Within PBEsol, CoNi3 in P6_3/mmc, #194 is found to have a lattice constant a of 4.902 Å, a lattice constant c of 4.000 Å, a density of 9.378 g/cm³, a mean distance to the nearest neighbour of 2.443 Å and a shortest distance between two atoms of 2.442 Å. Cd2Sn3O8 in C2/m was studied in PBE (remark: doubtful), where its static permittivity equals 11.1. Within PBEsol+U, copper metavanadate in P-1, #2 (remark: doubtful) is found to have a computed widest gap near the Fermi level of 1.695 eV. Within rev-vdW-DF2, a bismuth atom occupying a tellurium lattice site (site 1 of 3) in WMoSeTe3 in P3m1, #156 (1 of 12 replaced) is found to have a lattice constant a of 3.469 Å, a lattice constant c of 13.86 Å, a mean distance from the doped site to its 3 nearest neighbours of 2.871 Å and a change in volume per atom of 0.013 %. Within HSE06@PBE, the (110) surface of Rb2ClI in P4/mmm (11.7 Å film) is found to have an electron affinity of 1.43 eV. A (100) thin film of W2Ga5 (approximately 14 Å thick) was studied in r²SCAN+rVV10, where its work function equals 4.75 eV. Si substituting for Pb in La5Pb3Cl in P63/mcm (1 in 12) was studied in r²SCAN, where its substitution energy equals 0.46 eV. Within PBE+D4, the (101) surface plane of Na2Au in I4/mcm, #140 (film thickness 4.4 Å) is found to have a density of states within about 0.2 eV of the Fermi level of 0.371 states/eV per atom. Within PBE, VSi in Amm2, #38 is found to have a density of states within about 0.2 eV of the Fermi level of 0.563 states/eV per atom and a mean Fermi velocity of 4.346 10⁵ m/s. The (11-20) surface plane of HfZr3 in P-6m2, #187 (film thickness 6.4 Å) was studied in PBEsol, where its surface energy equals 1.89 J/m². Within PBE, LaLuY2N3F3 in Pm, #6 is found to have an energy of formation of -2.49 eV per atom. A 2D sheet of W3Te5Se was studied in r²SCAN (remark: doubtful), where its ionization potential equals 4.83 eV.